Relaxed structures from a DFT study of an O vacancy near the interface of orthorhombic Hf0.5Zr0.5O2(100) on amorphous Al2O3

They can include metastable forms and reference structures, such as a clean host or a free molecule. Learned potentials proposed many of the starting structures, and made any amorphous part.

A reaction's end (Al54HHf25O180Zr25, charge +1), relaxed in r2SCAN:
285
Lattice="11.3069 0 0 0.0483 11.343 0 0 0 24.4208" pbc="T T T"
O 6.198 1.594 0.092
O 7.107 3.971 0.06
O 3.615 8.192 0.105
O 7.51 8.714 0.108
O 4.487 10.773 0.086
O 1.396 3.415 0.182
O 4.69 4.487 0.219
O 8.62 6.133 0.152
O 10.075 10.099 0.36
O 8.957 2.179 0.47
O 11.127 6.465 0.511
O 1.812 10.993 0.517
Zr 6.421 11.095 0.939
Zr 4.14 6.393 1.05
Zr 1.91 1.65 1.146
Zr 8.865 4.266 1.146
Zr 11.095 8.341 1.217
Hf 1.071 5.077 1.422
Hf 9.867 0.625 1.54
Hf 5.539 3.045 1.457
Hf 7.542 7.224 1.496
Hf 3.247 9.736 1.458
O 3.788 1.819 1.803
O 8.169 10.948 1.959
O 10.65 4.033 2.066
O 1.544 8.594 2.058
O 5.928 6.17 2.225
O 9.443 7.926 2.407
O 0.408 1.137 2.494
O 2.797 5.638 2.527
O 5.086 10.212 2.465
O 7.309 3.411 2.564
O 6.066 1.213 2.699
O 3.862 7.999 2.728
O 1.629 3.394 2.788
O 8.369 5.677 2.787
O 10.578 10.27 2.841
O 0.375 6.392 3.105
O 7.094 8.541 3.105
O 2.64 10.941 3.118
O 9.387 1.76 3.209
O 4.875 3.934 3.22
Zr 4.351 0.639 3.719
Zr 8.807 9.659 3.701
Zr 11.144 2.89 3.781
Zr 2.113 7.425 3.785
Zr 6.59 5.128 3.86
Hf 7.553 1.843 4.072
Hf 3.07 4.082 4.113
Hf 9.879 6.368 4.069
Hf 5.325 8.651 4.084
Hf 0.801 10.894 4.091
O 3.169 2.016 4.627
O 0.939 8.855 4.642
O 7.712 11.113 4.621
O 9.994 4.335 4.659
O 5.435 6.609 4.698
O 0.143 1.272 5.132
O 2.408 5.819 5.135
O 9.212 8.092 5.087
O 4.684 10.385 5.121
O 6.933 3.53 5.195
O 5.795 1.301 5.369
O 1.303 3.546 5.408
O 8.087 5.831 5.379
O 3.549 8.122 5.383
O 10.357 10.366 5.421
O 8.838 2.016 5.83
O 11.122 6.557 5.816
O 6.618 8.842 5.806
O 2.081 11.071 5.838
O 4.338 4.281 5.85
Zr 1.948 1.78 6.404
Zr 8.744 4.082 6.412
Zr 4.222 6.358 6.408
Zr 11.006 8.625 6.395
Zr 6.506 10.897 6.383
Hf 9.975 0.606 6.716
Hf 5.495 2.868 6.745
Hf 0.962 5.138 6.723
Hf 7.762 7.416 6.708
Hf 3.257 9.688 6.74
O 3.785 1.703 7.304
O 10.582 3.972 7.304
O 6.077 6.248 7.26
O 1.536 8.567 7.298
O 8.316 10.802 7.305
O 0.45 1.097 7.744
O 2.732 5.643 7.727
O 7.263 3.4 7.783
O 9.521 7.941 7.765
O 5.05 10.185 7.803
O 6.152 1.14 8.033
O 8.452 5.662 7.991
O 3.898 7.943 8.014
O 10.651 10.188 8.026
O 1.614 3.37 8.051
O 9.397 1.748 8.486
O 4.898 3.963 8.502
O 0.377 6.279 8.461
O 7.161 8.49 8.464
O 2.684 10.798 8.504
Zr 4.393 0.566 9.039
Zr 11.101 2.851 9.048
Zr 6.621 5.154 9.015
Zr 2.121 7.373 9.015
Zr 8.843 9.703 9.077
Hf 9.88 6.391 9.346
Hf 0.819 10.809 9.288
Hf 7.601 1.851 9.417
Hf 3.093 3.995 9.356
Hf 5.382 8.564 9.407
O 5.348 6.514 9.845
O 0.942 8.807 9.922
O 3.209 1.958 9.957
O 10.071 4.368 10.001
O 7.714 11.169 9.97
O 0.186 1.169 10.327
O 2.429 5.707 10.263
O 6.975 3.574 10.385
O 9.301 8.107 10.424
O 8.052 5.884 10.548
O 4.737 10.315 10.513
O 10.304 10.423 10.628
O 5.738 1.329 10.713
O 1.3 3.447 10.698
O 3.518 8.046 10.696
O 6.782 8.883 11.013
O 8.892 2.034 11.158
O 11.118 6.614 11.188
O 2.118 10.907 11.204
O 4.32 4.211 11.265
Zr 1.885 1.544 11.53
Zr 8.611 4.173 11.656
Zr 4.107 6.257 11.655
Zr 11.072 8.75 11.652
Zr 6.52 10.852 11.701
Hf 0.807 5.04 11.836
Hf 7.889 7.422 11.967
Hf 10.019 0.614 12.144
Hf 3.396 9.548 12.108
Hf 5.361 2.719 12.197
O 5.914 6.826 12.352
O 10.444 4.169 12.652
O 8.449 10.701 12.691
O 3.421 1.916 12.823
O 2.282 5.974 12.75
O 1.519 8.531 12.823
O 0.39 1.637 12.946
O 7.084 3.41 12.986
O 8.323 5.724 13.117
O 9.675 8.114 13.142
O 11.127 10.366 13.112
O 6.115 0.925 13.21
O 5.194 9.798 13.192
O 3.855 7.67 13.486
O 1.36 3.873 13.812
O 7.393 8.286 13.824
O 9.415 1.987 13.88
Al 10.935 2.998 13.895
Al 5.658 7.786 13.912
O 2.87 10.431 13.918
Al 2.899 2.948 14.136
Al 2.217 7.165 14.077
Al 8.671 9.549 14.064
O 4.425 3.799 14.153
Al 1.199 9.915 14.189
Al 7.917 2.736 14.365
H 0.096 6.44 14.482
Al 6.392 0.35 14.846
Al 7.7 5.73 14.77
O 5.944 6.069 14.816
Al 10.132 7.424 14.776
Al 4.229 9.942 15.008
Al 4.484 5.165 15.23
O 1.544 8.354 15.301
O 7.77 10.569 15.256
O 8.163 4.138 15.423
O 2.702 5.712 15.354
O 10.055 9.123 15.404
O 6.988 1.835 15.497
O 5.301 8.533 15.5
O 10.86 3.785 15.612
O 0.827 11.068 15.621
O 2.153 2.599 15.721
Al 1.268 4.342 15.675
O 4.978 0.018 15.783
O 8.893 6.645 15.753
Al 1.586 1.087 16.504
O 3.245 9.909 16.527
Al 11.051 10.045 16.584
Al 9.408 3.947 16.695
Al 8.228 10.308 16.947
O 4.45 4.894 16.982
Al 6.135 8.16 17.017
Al 2.211 8.625 16.961
Al 7.33 1.992 17.192
O 9.075 2.31 17.332
O 1.25 5.07 17.346
O 7.87 8.641 17.341
O 6.659 6.465 17.44
O 9.821 10.924 17.428
Al 4.321 11.021 17.474
Al 2.962 5.652 17.59
O 7.28 0.291 17.718
Al 8.57 6.889 17.686
O 2.784 0.74 17.754
O 0.42 1.445 17.774
O 3.109 7.375 17.766
O 0.73 9.209 17.799
O 6.446 3.229 17.893
Al 5.96 4.868 17.926
O 5.353 9.447 17.919
O 9.031 5.079 17.993
O 10.364 7.158 18.226
Al 10.065 1.167 18.321
Al 0.23 5.848 18.608
O 5.042 0.325 18.984
Al 1.643 1.13 19.152
Al 0.048 8.352 19.282
Al 6.883 0.131 19.428
O 3.159 5.386 19.381
O 1.236 7.021 19.465
Al 5.014 9.249 19.607
O 5.869 4.954 19.685
O 8.003 6.819 19.711
O 10.216 2.174 19.82
O 1.694 2.881 19.751
O 10.865 4.777 19.823
Al 3.074 7.275 19.806
O 3.229 9.224 19.828
O 8.841 0.229 19.899
O 5.012 7.511 19.871
O 0.527 11.215 19.94
Al 9.052 5.153 19.979
O 9.828 8.918 20.116
O 4.462 2.847 20.341
O 8.115 3.724 20.317
Al 3.073 3.901 20.287
Al 6.32 6.477 20.344
O 6.437 10.052 20.341
Al 4.44 1.095 20.439
O 6.827 1.635 20.352
Al 0.109 3.243 20.445
O 2.762 0.559 20.453
Al 6.281 3.39 20.488
Al 8.611 2.013 20.637
Al 10.264 10.604 20.641
Al 2.056 10.265 20.728
O 0.821 8.967 20.951
Al 8.912 7.719 21.148
O 9.306 6.011 21.584
O 3.03 7.206 21.805
O 4.995 0.312 21.954
O 2.528 4.319 21.963
O 7.735 8.725 22.032
O 0.237 2.782 22.143
O 6.416 6.268 22.08
Al 6.324 10.32 22.097
O 6.244 3.52 22.295
O 8.747 2.069 22.399
O 0.466 6.373 22.432
Al 0.276 8.133 22.396
O 2.778 10.132 22.401
O 10.292 10.602 22.39
O 5.292 8.917 22.541
Al 2.126 5.929 22.653
Al 3.588 8.588 22.806
Al 1.807 3.004 22.941
O 9.87 8.019 22.887
Al 3.648 0.158 23.113
Al 6.581 7.798 23.11
Al 10.059 6.015 23.298
O 2.742 1.617 23.389
Al 7.311 2.491 23.416
Al 10.192 2.48 23.418
Al 6.053 4.986 23.407
Al 8.842 9.606 23.399
O 7.439 10.897 23.368
O 10.036 4.235 23.776
O 0.82 8.958 23.815
Al 0.25 10.7 23.808
O 11.147 1.114 24.236
O 5.917 6.699 24.334
O 2.409 5.853 24.38

A reaction's end (Al54HHf25O180Zr25, charge +1), relaxed in r2SCAN:
285
Lattice="11.3069 0 0 0.0483 11.343 0 0 0 24.4208" pbc="T T T"
O 7.104 3.964 0.048
O 6.191 1.592 0.086
O 3.608 8.185 0.114
O 7.502 8.711 0.116
O 4.481 10.771 0.09
O 1.381 3.409 0.171
O 4.685 4.484 0.221
O 8.612 6.127 0.151
O 10.072 10.088 0.374
O 8.965 2.175 0.48
O 11.12 6.457 0.51
O 1.808 10.988 0.52
Zr 6.42 11.094 0.936
Zr 1.909 1.649 1.141
Zr 8.861 4.258 1.143
Zr 4.137 6.388 1.053
Zr 11.095 8.329 1.226
Hf 1.068 5.072 1.417
Hf 9.868 0.622 1.541
Hf 5.538 3.042 1.454
Hf 7.541 7.22 1.499
Hf 3.247 9.736 1.462
O 3.787 1.818 1.801
O 8.167 10.949 1.962
O 10.648 4.035 2.064
O 1.545 8.597 2.062
O 5.927 6.167 2.224
O 9.439 7.923 2.412
O 0.41 1.136 2.493
O 2.793 5.638 2.525
O 5.087 10.213 2.468
O 7.309 3.411 2.557
O 6.067 1.215 2.696
O 3.864 7.999 2.731
O 1.631 3.394 2.779
O 8.368 5.674 2.788
O 10.578 10.269 2.849
O 0.373 6.404 3.096
O 7.094 8.541 3.106
O 2.643 10.942 3.121
O 9.392 1.762 3.211
O 4.876 3.936 3.215
Zr 4.353 0.643 3.718
Zr 8.805 9.661 3.7
Zr 11.147 2.892 3.776
Zr 2.115 7.429 3.785
Zr 6.59 5.13 3.859
Hf 7.557 1.846 4.065
Hf 3.071 4.086 4.107
Hf 9.879 6.374 4.066
Hf 5.326 8.659 4.084
Hf 0.803 10.898 4.092
O 3.173 2.021 4.624
O 0.944 8.862 4.644
O 7.716 11.118 4.622
O 10.002 4.341 4.655
O 5.442 6.619 4.693
O 0.149 1.278 5.132
O 2.414 5.824 5.127
O 9.217 8.099 5.089
O 4.689 10.393 5.126
O 6.942 3.533 5.186
O 5.802 1.306 5.365
O 1.308 3.553 5.401
O 8.094 5.837 5.378
O 3.554 8.13 5.383
O 10.363 10.373 5.426
O 8.845 2.022 5.826
O 4.35 4.291 5.838
O 11.129 6.567 5.809
O 6.625 8.852 5.807
O 2.087 11.078 5.84
Zr 1.956 1.788 6.399
Zr 8.756 4.087 6.404
Zr 4.235 6.367 6.404
Zr 11.013 8.633 6.394
Zr 6.515 10.907 6.382
Hf 9.986 0.617 6.716
Hf 5.505 2.878 6.734
Hf 0.971 5.147 6.713
Hf 7.772 7.426 6.704
Hf 3.266 9.7 6.741
O 6.092 6.258 7.25
O 3.795 1.716 7.298
O 10.59 3.982 7.301
O 1.544 8.582 7.299
O 8.327 10.816 7.306
O 0.461 1.106 7.745
O 2.74 5.655 7.708
O 7.273 3.411 7.769
O 9.531 7.951 7.766
O 5.061 10.198 7.808
O 6.162 1.154 8.029
O 1.622 3.382 8.038
O 8.468 5.67 7.989
O 3.913 7.954 8.007
O 10.664 10.197 8.027
O 9.408 1.764 8.487
O 4.914 3.981 8.485
O 0.387 6.292 8.45
O 7.177 8.507 8.462
O 2.696 10.804 8.513
Zr 4.404 0.588 9.039
Zr 11.115 2.862 9.042
Zr 6.644 5.161 9.006
Zr 2.131 7.388 9.005
Zr 8.858 9.72 9.074
Hf 3.108 4.002 9.334
Hf 9.894 6.399 9.342
Hf 0.826 10.819 9.294
Hf 7.609 1.867 9.41
Hf 5.399 8.596 9.394
O 5.378 6.544 9.825
O 3.205 1.966 9.937
O 0.953 8.816 9.939
O 10.099 4.381 10.008
O 7.723 11.183 9.967
O 2.459 5.72 10.226
O 0.188 1.182 10.328
O 7.023 3.597 10.36
O 9.316 8.119 10.427
O 4.757 10.343 10.52
O 8.078 5.895 10.552
O 10.308 10.436 10.624
O 5.747 1.361 10.716
O 1.32 3.466 10.692
O 3.531 8.075 10.678
O 6.783 8.896 11.022
O 8.892 2.042 11.165
O 4.369 4.23 11.216
O 11.146 6.625 11.173
O 2.122 10.91 11.223
Zr 1.893 1.559 11.528
Zr 4.16 6.265 11.595
Zr 11.06 8.756 11.648
Zr 8.63 4.18 11.667
Zr 6.553 10.883 11.707
Hf 0.818 5.05 11.825
Hf 7.905 7.429 11.965
Hf 3.446 9.58 12.09
Hf 10.025 0.652 12.153
Hf 5.342 2.741 12.219
O 5.949 6.804 12.348
O 10.475 4.174 12.661
O 2.345 5.968 12.688
O 8.471 10.697 12.706
O 3.417 1.996 12.775
O 0.407 1.689 12.942
O 1.481 8.519 12.91
O 7.088 3.433 12.984
O 8.343 5.727 13.132
O 11.116 10.393 13.087
O 6.152 0.958 13.212
O 9.7 8.072 13.15
O 5.211 9.886 13.203
O 3.905 7.747 13.391
O 7.396 8.294 13.812
O 9.435 2.013 13.894
O 1.345 3.973 13.933
Al 5.682 7.771 13.909
O 2.861 10.401 13.92
Al 10.972 3.026 13.958
Al 2.324 7.189 13.964
O 4.385 3.824 14.148
Al 8.704 9.517 14.083
Al 1.169 9.98 14.146
Al 2.856 2.94 14.185
Al 7.91 2.73 14.362
Al 6.411 0.334 14.836
Al 7.661 5.711 14.763
O 5.916 6.082 14.807
Al 10.143 7.285 14.792
Al 4.248 9.968 14.992
Al 4.449 5.187 15.214
O 2.744 5.9 15.279
O 7.79 10.553 15.261
O 8.089 4.129 15.439
Al 0.915 5.064 15.433
H 0.85 7.584 15.428
O 1.604 8.295 15.409
O 10.059 9.044 15.407
O 7.002 1.813 15.499
O 2.262 2.098 15.508
O 5.282 8.531 15.482
O 10.789 3.921 15.606
O 0.777 10.936 15.638
O 5.016 0 15.803
O 8.816 6.632 15.768
Al 1.616 0.91 16.505
O 3.236 9.926 16.498
Al 10.995 9.97 16.614
Al 9.355 3.981 16.693
O 4.395 4.888 16.962
Al 6.096 8.153 17.013
Al 8.188 10.306 16.966
Al 2.275 8.677 17.121
Al 7.312 1.996 17.194
O 1.2 5.249 17.247
O 9.063 2.323 17.313
O 7.827 8.64 17.352
O 6.599 6.466 17.454
O 9.791 10.896 17.45
Al 4.334 11.023 17.482
Al 2.929 5.655 17.593
O 7.267 0.298 17.74
Al 8.523 6.894 17.698
O 2.765 0.636 17.833
O 0.43 1.37 17.753
O 3.152 7.372 17.823
O 0.722 9.189 17.835
O 6.415 3.229 17.891
Al 5.907 4.863 17.921
O 5.312 9.432 17.922
O 8.978 5.093 18.006
Al 10.073 1.179 18.264
O 10.32 7.176 18.256
Al 0.199 5.874 18.599
O 5.038 0.306 19.006
Al 1.623 1.101 19.167
Al 11.333 8.349 19.327
O 3.112 5.358 19.373
Al 6.879 0.125 19.456
O 1.218 7.019 19.474
Al 4.987 9.251 19.616
O 1.664 2.861 19.736
O 5.834 4.953 19.684
O 7.97 6.826 19.717
O 10.189 2.146 19.791
O 10.846 4.76 19.786
Al 3.061 7.257 19.829
O 3.192 9.226 19.809
O 4.983 7.515 19.906
O 8.786 0.207 19.96
Al 9.029 5.151 19.967
O 0.509 11.197 19.974
O 9.81 8.923 20.141
O 4.438 2.836 20.334
O 8.098 3.72 20.315
Al 3.041 3.874 20.281
Al 6.295 6.474 20.347
O 6.42 10.033 20.348
Al 4.421 1.084 20.45
O 6.802 1.641 20.358
Al 0.078 3.225 20.422
O 2.74 0.56 20.5
Al 6.256 3.389 20.48
Al 8.588 2.002 20.634
Al 2.035 10.26 20.748
Al 10.231 10.612 20.661
O 0.814 8.946 20.974
Al 8.892 7.715 21.152
O 9.303 6.007 21.57
O 3.02 7.189 21.81
O 4.99 0.301 21.961
O 2.503 4.3 21.957
O 7.726 8.725 22.044
O 0.209 2.767 22.126
O 6.412 6.264 22.082
Al 6.318 10.306 22.103
O 6.215 3.523 22.287
O 8.727 2.068 22.399
O 0.454 6.36 22.435
Al 0.262 8.118 22.413
O 2.774 10.111 22.41
O 10.28 10.59 22.409
O 5.283 8.907 22.552
Al 2.112 5.909 22.654
Al 3.581 8.571 22.815
Al 1.779 2.983 22.929
O 9.856 8.004 22.899
Al 3.637 0.147 23.113
Al 6.575 7.792 23.116
Al 10.047 6.006 23.295
O 2.728 1.607 23.39
Al 7.281 2.492 23.394
Al 10.174 2.471 23.418
Al 6.044 4.985 23.406
Al 8.838 9.599 23.41
O 7.431 10.891 23.375
O 10.025 4.228 23.77
O 0.812 8.947 23.827
Al 0.244 10.689 23.818
O 11.142 1.106 24.232
O 5.911 6.693 24.336
O 2.406 5.845 24.378

A reaction's end (Al54HHf25O180Zr25, charge +1), relaxed in HSE06:
285
Lattice="11.3069 0 0 0.0483 11.343 0 0 0 24.4208" pbc="T T T"
O 6.207 1.599 0.106
O 7.109 3.975 0.076
O 3.616 8.184 0.114
O 7.532 8.685 0.095
O 4.485 10.775 0.089
O 1.394 3.4 0.194
O 4.7 4.5 0.233
O 8.63 6.115 0.169
O 10.071 10.087 0.373
O 8.954 2.19 0.469
O 11.136 6.473 0.515
O 1.809 10.998 0.513
Zr 6.408 11.113 0.948
Zr 1.912 1.64 1.147
Zr 4.146 6.389 1.055
Zr 8.869 4.262 1.152
Zr 11.097 8.332 1.219
Hf 1.073 5.075 1.427
Hf 9.863 0.625 1.546
Hf 5.538 3.048 1.468
Hf 7.552 7.223 1.499
Hf 3.242 9.737 1.461
O 3.778 1.83 1.813
O 8.154 10.962 1.958
O 10.645 4.054 2.081
O 1.53 8.614 2.071
O 5.925 6.199 2.24
O 9.45 7.934 2.413
O 0.408 1.15 2.49
O 2.797 5.652 2.526
O 5.08 10.225 2.462
O 7.305 3.421 2.571
O 6.053 1.224 2.71
O 3.849 8.012 2.736
O 1.621 3.409 2.798
O 8.364 5.68 2.793
O 10.554 10.298 2.859
O 0.381 6.413 3.102
O 7.098 8.559 3.097
O 2.642 10.962 3.111
O 9.39 1.783 3.202
O 4.879 3.961 3.218
Zr 4.345 0.639 3.723
Zr 8.795 9.66 3.7
Zr 11.143 2.895 3.779
Zr 2.109 7.431 3.785
Zr 6.59 5.134 3.858
Hf 7.556 1.849 4.076
Hf 3.072 4.088 4.116
Hf 9.883 6.371 4.072
Hf 5.327 8.65 4.084
Hf 0.799 10.899 4.095
O 3.192 2.028 4.637
O 7.735 11.122 4.631
O 10.015 4.345 4.672
O 5.455 6.62 4.713
O 0.957 8.865 4.654
O 0.153 1.284 5.124
O 2.416 5.83 5.128
O 9.221 8.104 5.083
O 4.695 10.391 5.113
O 6.938 3.54 5.189
O 5.811 1.298 5.377
O 1.316 3.548 5.413
O 8.098 5.832 5.38
O 3.561 8.123 5.386
O 10.381 10.369 5.436
O 8.85 2.037 5.823
O 4.349 4.303 5.848
O 11.133 6.578 5.811
O 6.633 8.863 5.798
O 2.098 11.094 5.829
Zr 1.952 1.785 6.4
Zr 8.747 4.086 6.407
Zr 4.226 6.362 6.405
Zr 11.009 8.63 6.395
Zr 6.511 10.898 6.381
Hf 9.976 0.614 6.715
Hf 5.494 2.873 6.743
Hf 0.962 5.144 6.721
Hf 7.761 7.422 6.707
Hf 3.256 9.695 6.738
O 3.779 1.728 7.315
O 10.578 3.995 7.312
O 6.073 6.273 7.269
O 1.531 8.597 7.311
O 8.312 10.828 7.315
O 0.451 1.112 7.731
O 2.73 5.665 7.715
O 7.262 3.414 7.765
O 9.522 7.954 7.758
O 5.048 10.203 7.791
O 6.142 1.151 8.037
O 8.447 5.673 7.986
O 3.892 7.955 8.014
O 10.643 10.2 8.03
O 1.611 3.384 8.051
O 9.406 1.771 8.478
O 4.906 3.983 8.497
O 0.385 6.301 8.454
O 7.169 8.516 8.456
O 2.692 10.82 8.497
Zr 4.392 0.573 9.034
Zr 11.105 2.858 9.037
Zr 6.626 5.157 9.006
Zr 2.122 7.378 9.008
Zr 8.846 9.709 9.072
Hf 9.882 6.395 9.342
Hf 0.824 10.806 9.284
Hf 7.608 1.849 9.412
Hf 3.1 3.994 9.354
Hf 5.387 8.564 9.402
O 5.368 6.52 9.847
O 0.959 8.814 9.932
O 3.228 1.967 9.968
O 10.097 4.378 10.005
O 7.729 11.171 9.979
O 0.203 1.177 10.305
O 2.448 5.717 10.25
O 7.012 3.585 10.353
O 9.304 8.116 10.414
O 8.068 5.882 10.541
O 4.748 10.323 10.503
O 10.318 10.422 10.626
O 5.752 1.333 10.715
O 1.312 3.453 10.69
O 3.533 8.048 10.689
O 6.783 8.892 11.008
O 8.908 2.043 11.148
O 11.125 6.629 11.175
O 2.132 10.926 11.2
O 4.336 4.222 11.268
Zr 1.88 1.553 11.515
Zr 8.614 4.168 11.642
Zr 4.11 6.264 11.644
Zr 11.071 8.752 11.645
Zr 6.519 10.851 11.693
Hf 0.802 5.046 11.822
Hf 7.88 7.418 11.959
Hf 10.018 0.613 12.141
Hf 3.393 9.548 12.104
Hf 5.341 2.707 12.209
O 5.907 6.829 12.348
O 10.442 4.18 12.643
O 2.283 5.974 12.734
O 8.442 10.708 12.693
O 3.4 1.928 12.82
O 1.516 8.532 12.814
O 0.386 1.647 12.923
O 7.087 3.389 12.963
O 8.31 5.714 13.102
O 9.667 8.117 13.125
O 11.131 10.362 13.101
O 6.096 0.909 13.206
O 5.192 9.791 13.181
O 3.853 7.666 13.473
O 1.352 3.877 13.811
O 7.392 8.276 13.817
O 9.421 1.992 13.865
Al 10.935 3.007 13.882
Al 5.655 7.784 13.905
O 2.871 10.416 13.918
Al 2.883 2.95 14.14
Al 2.219 7.161 14.064
Al 8.662 9.546 14.057
O 4.416 3.784 14.167
Al 1.199 9.902 14.184
Al 7.92 2.729 14.349
H 0.084 6.45 14.474
Al 6.386 0.336 14.839
Al 7.691 5.723 14.756
O 5.935 6.059 14.811
Al 10.112 7.423 14.76
Al 4.226 9.928 15.009
Al 4.475 5.159 15.233
O 2.695 5.702 15.343
O 1.548 8.345 15.292
O 7.761 10.554 15.254
O 8.16 4.13 15.407
O 10.048 9.118 15.39
O 7.004 1.815 15.481
O 5.3 8.523 15.497
O 10.853 3.788 15.604
O 0.827 11.054 15.62
O 2.13 2.59 15.716
Al 1.26 4.341 15.673
O 8.884 6.638 15.742
O 4.977 0.002 15.782
Al 1.578 1.075 16.508
O 3.246 9.894 16.531
Al 11.045 10.033 16.577
Al 9.399 3.942 16.684
Al 8.224 10.3 16.943
O 4.443 4.902 16.986
Al 6.137 8.155 17.014
Al 2.204 8.614 16.955
Al 7.335 1.987 17.178
O 9.078 2.305 17.328
O 1.246 5.067 17.344
O 7.869 8.633 17.337
O 6.657 6.463 17.444
O 9.817 10.913 17.421
Al 4.318 11.011 17.474
Al 2.954 5.644 17.603
O 7.285 0.288 17.719
Al 8.567 6.876 17.681
O 2.778 0.729 17.751
O 0.415 1.42 17.783
O 6.451 3.236 17.849
O 3.095 7.366 17.772
O 0.719 9.189 17.789
Al 5.958 4.864 17.925
O 5.354 9.438 17.926
O 9.033 5.072 17.984
O 10.356 7.145 18.235
Al 10.056 1.153 18.325
Al 0.222 5.838 18.609
O 5.04 0.33 18.976
Al 1.639 1.111 19.155
Al 0.044 8.34 19.283
Al 6.871 0.13 19.425
O 3.151 5.372 19.39
O 1.229 7.009 19.466
Al 5.013 9.229 19.611
O 5.872 4.936 19.686
O 8.001 6.801 19.718
O 10.213 2.162 19.823
O 1.693 2.861 19.762
O 10.861 4.76 19.817
Al 3.066 7.266 19.812
O 3.231 9.206 19.838
O 8.843 0.222 19.9
O 5.011 7.493 19.875
Al 9.051 5.145 19.979
O 0.528 11.197 19.951
O 9.831 8.905 20.123
O 8.114 3.717 20.321
Al 3.068 3.887 20.298
Al 6.32 6.461 20.349
O 6.419 10.057 20.348
O 2.763 0.538 20.449
Al 4.437 1.084 20.44
O 6.827 1.632 20.352
O 4.46 2.838 20.362
Al 0.106 3.229 20.446
Al 6.282 3.384 20.512
Al 8.609 2.006 20.64
Al 10.264 10.59 20.647
Al 2.057 10.248 20.733
O 0.82 8.953 20.955
Al 8.913 7.707 21.153
O 9.314 6.003 21.585
O 3.028 7.197 21.814
O 4.985 0.306 21.959
O 2.514 4.31 21.97
O 7.734 8.72 22.025
O 0.229 2.779 22.148
O 6.418 6.261 22.086
Al 6.311 10.315 22.106
O 6.254 3.52 22.314
O 8.745 2.066 22.404
O 0.466 6.374 22.445
Al 0.268 8.13 22.402
O 2.778 10.117 22.406
O 10.284 10.584 22.396
O 5.293 8.905 22.547
Al 2.123 5.923 22.663
Al 3.591 8.577 22.812
Al 1.796 2.997 22.95
O 9.863 8.007 22.889
Al 3.636 0.15 23.116
Al 6.588 7.791 23.11
Al 10.061 6.011 23.304
O 2.731 1.61 23.396
Al 7.325 2.498 23.436
Al 10.188 2.48 23.423
Al 6.062 4.988 23.421
Al 8.834 9.591 23.403
O 7.418 10.877 23.388
O 10.039 4.233 23.79
O 0.807 8.956 23.825
Al 0.234 10.692 23.816
O 11.13 1.104 24.24
O 5.923 6.696 24.34
O 2.42 5.841 24.386
